Computed values

Calculations on Hg3ZnS4 (Amm2) (Ima2 order) with DFT (PBEsol) yield a ΔE relative to the P4̄3m configuration of 11.20 meV atom⁻¹. With hybrid DFT (HSE06), we obtain for CaBiSe₂F (P4/nmm) a calculated energy gap of 0.94 eV. Calculations on K₂Au₂TiSe₄ (C222) (at the lattice parameters of K₂Ag₂TiSe₄) with B3PW91 yield a photon energy at which the absorption coefficient reaches 10 μm⁻¹ of 2.903 eV, a R at 589 nm of 21.18 %, a 589 nm refractive index of 2.705, a k at 589 nm of 0.000, a 193 nm refractive index of 1.996 and a k at 193 nm of 1.222. Calculations on Zr₄SiN₅ (R3̄m) (under 2 GPa) with DFT (r2SCAN) yield a mean density of states in a window of roughly ±0.2 eV centred on EF of 0.337 states/eV per atom. Calculations on CaNiF₅ (Immm) with DFT (r2SCAN) yield a density of 3.330 g/cm^3, a mean distance to the closest neighbouring atom of 1.884 Å, a unit-cell parameter a of 3.915 Å, a length of lattice vector b of 6.181 Å, a c-axis length of 7.986 Å and an average distance from the Ni site to its 6 nearest neighbors of 1.859 Å. Calculations on As2S2Te (I4/mmm) with DFT (r2SCAN) yield a density of 5.117 g/cm^3, a mean distance to the closest neighbouring atom of 2.698 Å, a unit-cell parameter a of 4.355 Å, a c-axis length of 11.69 Å and an average distance from the As site to its 4 nearest neighbors of 2.492 Å. With SOGGA, we obtain for C₄H₅N₃O₅ (P1̄) (under biaxial strain of -3.6% in the (001) plane, other dimensions fixed) (remark: doubtful) an electron effective mass of 7.38 m₀. Calculations on InGeP (P6₃mc) (biaxially strained by -1.5% in the (112̄0) plane) with DFT (PBEsol) yield a perpendicular strain ε⊥ along the (112̄0) normal of 1.768 %. With hybrid DFT (HSE06), we obtain for Sc₃PtCu₂ (P4/mmm) a calculated energy gap of 0.00 eV. Calculations on Sn3CuO4 (Amm2) with r2SCAN+rVV10 yield a density of 5.924 g/cm^3, a mean distance to the closest neighbouring atom of 2.052 Å, a unit-cell parameter a of 3.905 Å, a length of lattice vector b of 7.274 Å, a c-axis length of 9.548 Å and an average distance from the Cu site to its 4 nearest neighbors of 1.935 Å. With DFT-LDA, we obtain for ScAgIn₂ (Fm3̄m) a longitudinal wave velocity of the polycrystalline aggregate of 3.671 km s⁻¹, an aggregate shear-wave velocity VS of 1.582 km s⁻¹ and an elastic-constant Debye temperature TD of 196.9 K. Calculations on EuCa₆ (R3̄) with DFT (r2SCAN) yield a spin polarization around the Fermi energy of 13.61 % and a max. atomic spin moment ms of 6.699 Bohr magnetons. Calculations on CuC2N3 (Cmcm) (+1.2% shear strain between [001] and [100]) with HSE06+D3(BJ) yield a calculated smallest direct gap of 3.604 eV and a median ħω of optical transitions of 6.981 eV. With DFT (PBEsol), we obtain for LaPdSn4 (Cmcm) a formation energy per atom of -0.58 eV/atom. Calculations on ScAl₄N₅ (Immm) (biaxially strained by -1.2% in the (001) plane) with LAK yield an average volume per atom of 8.8 Å³/atom. Calculations on Cd3Be2S5 (Imm2) with PBEsol+D3(BJ) yield a mh* (harmonic average over directions) of 0.437 m₀. With PET-OMat-S (machine-learned potential), we obtain for Ba₂BiH (P4/nmm) an average volume per atom of 34.1 Å³/atom. With PET-OMAD-S (machine-learned potential), we obtain for ScAgZn₄ (P6₃mc) a bulk modulus B of 93 GPa. Calculations on PdNiF₆ (R3̄) (↑↑↓↓ spin order) with DFT (r2SCAN) yield a magnetic moment per atom of 0.00 μB/atom. In experiments on PdNiF6 (LiSbF6 type, R-3), the saturation moment per atom is 0.177 μB (4.2 K, magnetization vs 1/H). Calculations on CdHfN₂ (I4₁/amd) (at the lattice parameters of ZnHfN₂) with HSE06+BSE yield a R at 589 nm of 25.57 % and a 589 nm refractive index of 3.046. With DFT-LDA, we obtain for HfAlGe (Cmcm) a mean density of states in a window of roughly ±0.2 eV centred on EF of 0.429 states/eV per atom. With SevenNet-0 (machine-learned potential), we obtain for IrNi₂AgO₆ (R3) a bulk modulus B of 105 GPa. Calculations on Hf₄TiSe₅Te₅ (P3m1) (uniaxially strained by -0.75% along [11̄00]) with r2SCAN+rVV10 yield an average volume per atom of 27.3 Å³/atom. With hybrid DFT (HSE06), we obtain for RbK₂Ag₃C₆ (C2/m) an average volume per atom of 25.7 Å³/atom.